Calculated properties

LDA gives FePt4PdSb [P4/mmm] a theoretical band gap of 0.00 eV.

PBEsol predicts that Ti<sub>3</sub>C<sub>2</sub>N [Immm] (9 GPa) has a theoretical band gap of 0.00 eV.

PET-OMat-S+D3(BJ) (machine-learned potential) predicts that Hg<sub>3</sub>Cd<sub>5</sub>S<sub>8</sub> [P3m1] (ε<sub>biax</sub> = -0.8% in the (11-20) plane) has an energy relative to the unstrained cell of 0.755 meV/atom and a mean in-plane stress, positive in tension of -0.578 GPa.

r²SCAN gives Ga<sub>2</sub>Gd [P6/mmm] (uniaxial [1-100] strain of +1%) a density of states within about 0.2 eV of the Fermi level of 0.358 states/eV per atom, a mean Fermi velocity of 6.448 10⁵ m/s, a spin polarisation near the Fermi level of -7.16 %, a largest spin moment on one atom of 6.874 μB, an energy relative to the unstrained cell of 1.072 meV/atom and a uniaxial stress, positive in tension of 1.721 GPa.

LDA predicts that perovskite MgGeO3 [Pnma] (remark: doubtful: it includes the strain energy of another functional's geometry) has a formation energy of -2.32 eV per atom. When MgGeO3 (phase not stated) is measured, the formation enthalpy is -1208.3 kJ/mol (298 K).

PBEsol predicts that CeNi2Al3 [P6/mmm] has a density of states within about 0.2 eV of the Fermi level of 0.939 states/eV per atom.

r²SCAN gives Pt<sub>6</sub>TaSb [P4/mmm] a formation energy of -0.42 eV per atom.

r²SCAN gives CoPtSr<sub>2</sub>Si<sub>2</sub> [P-4m2] (ε<sub>biax</sub> = -1.6% in the (001) plane) a volume of 23.6 Å³ per atom.

PBEsol predicts that LuTlTe<sub>2</sub> [P6<sub>3</sub>/mmc] has an electron effective mass of 0.29 electron masses.

r2SCAN+SOC gives ScB<sub>12</sub> [Fm-3m] a density of states within about 0.4 eV of the Fermi level of 0.076 states/eV per atom.

PBEsol predicts that Lu<sub>2</sub>Ba<sub>2</sub>S<sub>5</sub> [Ima2] has a volume of 28.4 Å³ per atom.

PBEsol predicts that SrSnTi2O6 [R3] (at 4 GPa) (remark: doubtful) has an electron effective mass of 3.77 electron masses.

rev-vdW-DF2 gives BCl3 [P63/m] (at 8 GPa) an elastic constant C33 of 79.39 GPa, an elastic constant C44 of 14.83 GPa and a Poisson's ratio (Hill average) of 0.292.

r²SCAN gives Mo<sub>2</sub>Nb<sub>2</sub>Ti<sub>3</sub> [C2/m] a density of states within about 0.2 eV of the Fermi level of 1.148 states/eV per atom.

EAM (force field) predicts that NiPtCoFe [Pmmm] (+1.5% strain along the [010] axis, no transverse cell relaxation) has an energy relative to the unstrained cell of 1.760 meV/atom and a uniaxial stress, positive in tension of 3.173 GPa.

PET-MAD-S 1.6 (machine-learned potential) predicts that SnSrS<sub>3</sub> [Cmcm] has a shear modulus (Hill average) of 33.42 GPa, a Young's modulus (Hill average) of 85.24 GPa, a Poisson's ratio (Hill average) of 0.275, a longitudinal speed of sound in a polycrystal of 4.985 km/s, a transverse speed of sound in a polycrystal of 2.776 km/s and an elastic Debye temperature of 322.8 K.